rev-vdW-DF2 predicts that an antiparallel bilayer of CdCl2 on GaSe midway between AbbA BaC and AbbA CbA stacking (anion positions in capital letters, lowest plane first, strained to remove the lattice mismatch) (remark: not checked against measurements) has an electrostatic potential jump from the vacuum below to the vacuum above of 31.2 mV.
r²SCAN predicts that an In atom (bonded to 6 O; 3.61 Å from the defect) at an O vacancy holding one H (charge -1; as H on metal; the missing O was bonded to 2 Ga and 1 Zn; nearest metals Ga at 1.4 Å, Zn at 1.9 Å, Ga at 2.3 Å, Ga at 3.0 Å and Zn at 3.4 Å) in amorphous InGaZnO₄ (a-InGaZnO₄) (remark: not checked against measurements; a learned potential made the glass; it may ionize in a larger cell; metals trap two of the electrons, and in HSE06 such forms are almost never as stable as charge +1; without the cell's charged background, about 0.2 eV higher per unit of positive charge; with the core hole its sign may differ) has an initial-state In 1s core-level shift (CLS) from the mean In binding energy in the defect-free film of -0.34 eV and an initial-state ΔBE(In 1s) vs. the same atom without the defect of -0.16 eV.
r²SCAN predicts that a tin–zinc defect pair (Sn_Si–Zn_Si) in diamond cubic silicon (total magnetic moment 0 μB for q = 0 and 1 μB for q = -1) (remark: other motions may carry the capture; such barriers missed their lab check, and real ones can be far lower) has a Marcus activation energy for hole capture by the defect in charge state -1 of 0.15 eV.
r²SCAN predicts that W substituting for Ni at the Σ5 (210)[001] symmetric tilt grain boundary in NiAl with the CsCl structure (most stable solute configuration, Γ = 1/0.73 atoms/nm²) has a shortest W-Ni distance from the solute of 2.42 Å, a shortest W-Al distance from the solute of 2.55 Å, a q_Bader of the W solute of -1.95 e and an atomic volume of the W solute (Voronoi) of 13.2 Å^3.
HSE06 gives an antimony-for-indium substitution in InAlP₂ [P-4m2, tetragonal] a zero-phonon line (ZPL) for electron capture at q = +2 of 1.27 eV, a Franck–Condon relaxation energy on electron trapping by the +2 charge state of 0.29 eV, an average phonon energy for electron capture in charge state +2 of 38 meV, a lower bound on the Huang–Rhys factor S for electron capture in charge state +2 of 7.7, a classical barrier for nonradiative electron capture in the +2 charge state of 0.81 eV and a free-to-bound emission peak (radiative electron capture, initial q = +2) of 0.98 eV.
r²SCAN predicts that an extra Ni atom in amorphous SiOCN with 11% H (charge +2, mean over cells' lowest sites) (remark: this method missed its lab check; the glass is a bond-switching model) has a NN distance around Ni of 2.04 Å.
HSE06 on r2SCAN geometries predicts that an In atom (bonded to 6 O; 3.95 Å from the defect) at an O vacancy (charge +2; the missing O was bonded to 3 In; nearest metals In at 2.2 Å, In at 2.3 Å, In at 2.4 Å, In at 3.1 Å and In at 3.2 Å) in amorphous In₂O₃ (a-In₂O₃) (remark: such values missed their lab check, which had only other elements; a learned potential made the glass) has a C_Q(¹¹⁵In) of -210 MHz.
TASK predicts that a regular Si atom (as a self-trapping site) near the interface of monoclinic HfO2(001) on amorphous SiO2 (a-SiO₂ side, 0.6 Å from interface 1, site with 4 O nearest neighbors) (remark: one site in one model; the carrier is trapped on other atoms nearby; involves a charge at which the stack's own anions bond to each other; the same calculation in HSE06 missed its lab check) has a U_eff (q = +1) of -0.07 eV.